| formula | symmetry | system | method | remark | result |
|---|---|---|---|---|---|
| Zn2SSe | I-42d | +0.5% biaxial strain in the (110) plane | r²SCAN-L | - | volume 21.3 Å³/atom |
| orthorhombic cadmium zirconium nitride (CdZr$_3$N) | Pmmm | - | DFT-r2SCAN | - | electron-phonon coupling constant λ 0.370; electrons' mean free path at 300 K 4.917 nm |
| tetragonal Fe-Co-Mn compound Fe$_2$Co$_3$Mn | P4mm | - | PBEsol+DMFT | - | largest lasting moment of a d shell in the paramagnet 2.958 μB; largest instantaneous moment of a d shell 3.297 μB |
| monoclinic Ag$_2$ZnSnS$_4$ (AZTS) | Pc | -0.75% biaxial strain in the (001) plane | N12 | - | volume 22.4 Å³/atom |
| AgCuPS4 | I-4 | -1.5% biaxial strain in the (001) plane | PET-OMAD-S (machine-learned potential) | - | energy relative to the unstrained cell 0.373 meV/atom; mean in-plane stress, positive in tension -0.136 GPa |
| VPdAl2 | P4/mmm | - | PET-MAD-S 1.6 (machine-learned potential) | without LO-TO splitting | highest zone-center phonon frequency 369 cm-1 |
| tetragonal Ni-Cu-In compound Ni$_2$CuIn | I4/mmm | - | PET-OMat-S (machine-learned potential) | - | volume 13.3 Å³/atom |
| rhombohedral BaBiCaO$_6$Sb | R3 | - | GW (G0W0@PBE) | - | calculated band gap 3.32 eV |